Simulation summary

Formula & Space group & Theory & Remark & Formation energy [eV/atom] \\
\hline
SrCaNi4As4 & C2/m & PBEsol & - & -0.71 \\
BaMnSb2 & I4/mmm & LDA & not the ground state; doubtful: it includes the strain energy of another functional's geometry & -0.31 \\
In4N3P & Pmm2 & PBEsol & - & 0.02 \\
ordered W$_{0.5}$Mo$_{0.5}$N & P$\bar{3}$m1 & PET-OMat-S (machine-learned potential) & - & -0.38 \\
Y2ScInN4 & I-4m2 & AM05 & doubtful: it includes the strain energy of another functional's geometry & -1.24 \\
ScBN$_2$ & P3m1 & PBE & - & -0.69 \\
PbSb$_2$Ti & R3m, rhombohedral & PBEsol & doubtful: it includes the strain energy of another functional's geometry & 0.21 \\
LiYNCl & R3m & LDA & doubtful: it includes the strain energy of another functional's geometry & -1.82 \\